First-principles data

BaSrHfTiO₆ in F-43m | GGA-PBEsol | cell volume per atom: 13.1 Å³ per atom